{"compound": "alpha-strontium cyanamide", "method": "r2SCAN+rVV10", "formation enthalpy [eV per atom]": -1.01, "expt.": "SrCN2 (phase not stated): formation enthalpy = -72.5 kcal/mol (298 K)"}